Simulation summary

According to HSE06 (CP2K, on relaxed structures, arrangements: 3), an atom of germanium moving across linkage 19 (Si²⁺-O-Si⁴⁺, bond angle of 144 degrees) in model A of the interface between Si(001) and SiO2 has a form. energy w.r.t. the atom in c-Si of 4.80 eV.
According to r2SCAN (our DFT code, on VASP's structure), As_i in the a-Ti0.50Si0.50 layer of a contact to Si (site 3, coordination 4 Ti + 4 Si, sample 17) has a ΔE_seg (bulk reference) of -0.29 eV and a ΦBn shift of 0.000 eV.
According to hybrid DFT (HSE06), the P jump across Si(II)-O-Si(IV) bridge no. 5 (bond angle 130°) in model A of the SiO2/Si(111) interface at a strain of +0.4% has a migration barrier of 1.90 eV.
At the r2SCAN (VASP, free layers: 3, k points: 12, layers: 6) level, O on a monolayer Re skin over a Cu interlayer on Re(0001) shows an O adsorption energy at 1/4 ML coverage of -3.76 eV and a frequency of the oxygen vibration normal to the surface at 1/4 ML coverage of 525 cm-1.
According to r2SCAN (VASP, relaxed, arrangements: 3, force limit: 0.015), the hydrogen atom moving along the As–Si⁴⁺–CH2 linkage, with arsenic in place of one oxygen atom and CH2 in place of another, in model E of amorphous SiO2 (around site 31, Si–O–Si bond angles of 120° and 120°) has a form. energy w.r.t. the atom in c-Si of -2.40 eV.
At the DFT (r2SCAN) level, a Ru (10-15) grain boundary with C at interstitial site 3 and substitutional O at the tight site shows a per-defect segregation energy of -1.54 eV and a grain boundary excess volume of 0.630 angstrom.
According to r2SCAN (CP2K, on a learned potential's structure, mesh ang: 28, transmission mesh ang: 130), a Σ11(113) rhodium grain boundary containing an interstitial boron impurity at site 1 has a resistance-area product of 0.348 fΩ m².
According to r2SCAN (VASP, free layers: 2, layers: 4, spin orbit: True), oxygen on a monolayer of Ir on Os on Ir(111) has an O adsorption energy at 1/4 ML coverage of -1.44 eV and a frequency of the oxygen vibration normal to the surface at 1/4 ML coverage of 477 cm-1.